Zn-substituted InAs (F-43m, 3.12% Zn occupancy on the In site, 5.6×10²⁰ cm⁻³) (without spin-orbit coupling, r2SCAN+rVV10 cell size and shape kept as before doping, periodically spaced neutral dopants) was studied in HSE06 on r²SCAN geometries (remark: this method missed its lab check), where its calculated Δ(E_C − E_V) on doping for the host-like band edges equals -0.011 eV.

Within r²SCAN+rVV10, the reaction GeH4(g) → GeH3* + H* (dissociative adsorption) at the two atoms of one dimer (bare Si and bare Si) on clean silicon (001) 2×1 surface with one gallium atom in the nearest like top-layer site not bonded to the site (surface cell area 2.36 nm²) is found to have a ΔE_ZPE of the intrinsic activation barrier (adsorbed state → TS) of 0.00 eV, a ZPE contribution to the saddle-point energy relative to the separated reactants of 0.00 eV, a zero-point energy correction to the adsorption energy before reaction of 0.01 eV and a ZPE correction to the reaction energy, separated reactants → product of 0.05 eV.

Ir dissolved interstitially in amorphous silicon nitride SiN:H with 20% H (in charge state +1, E_F = (E_VBM + E_CBM)/2, averaged over the most favourable site per cell) was studied in HSE06 on r²SCAN geometries (remark: not checked against measurements; the glass is a bond-switching model; the glass settled further in some cells), where its E_sol vs. isolated Ir atom equals -4.77 eV.

Within r²SCAN+rVV10//rev-vdW-DF2, the reaction cyclo[C(CHC)CCHCHCCH(O)]* → CCHCHCC(CHC)CHO* on Ru(10-15) (remark: the same calculation in rev-vdW-DF2 missed its lab check) is found to have an E_TS − E_IS, with the adsorbed reactant as initial state of 1.21 eV.

The reaction O-H* + Ru(tmm)(CO)3 → O-Ru(CO)3(tmm·H)* (Ru(tmm)(CO)3 = tricarbonyl(trimethylenemethane)ruthenium) at a full inhibitor layer of acetylacetone (enol) (bound by Hacac + OH* → C5H7O2* + H2O; 3.6 per nm²) on OH-terminated amorphous Al2O3 (7.2 OH nm⁻²) (1.11 nm² surface unit cell) was studied in optB88-vdW//r²SCAN+rVV10 (remark: not checked against measurements; a higher saddle may lie on the way; a surface atom is drawn up, over an unknown barrier; an unconfirmed saddle; one patch of a glass that a learned potential made; the slab has a lower form), where its ΔE‡ relative to the separated reactants equals 1.74 eV, its E_TS − E_IS, with the adsorbed state as initial state (IS) equals 2.47 eV and its transition-state destabilization by the inhibitor (positive if raised), inhibited minus uninhibited surface at their respective best sites equals 1.35 eV.

the reaction WCp2* + H* → W(Cp)* + CpH* on W(110) was studied in r²SCAN+rVV10//rev-vdW-DF2 (remark: the same calculation in rev-vdW-DF2 missed its lab check; the saddle is only one stage's, and another may be higher; DFT didn't follow the whole path), where its E_act vs. separately adsorbed reactants equals 2.19 eV.

the dissociation of adsorbed HCl into adsorbed Cl and H on the Si-terminated (112) surface of tetragonal MoSi2 at an initial fluorine coverage of 9.7 atoms/nm² (1.24 nm² surface supercell) was studied in rev-vdW-DF2 (remark: this method missed its lab check on clean surfaces' barriers; the surface itself rearranges; the layer rearranges into a higher form than its reference, and a lower one may exist; may include a further rebuilding of the surface), where its activation energy of the reverse reaction from the separately adsorbed products equals 1.11 eV.

Within ωB97X-D3(BJ), gaseous WCl5(PMe3) (name: pentachloro(trimethylphosphine)tungsten) is found to have a highest Hirshfeld spin population among the chlorine atoms of 0.09 and a trimethylphosphine ligand spin population (Hirshfeld analysis) of 0.02.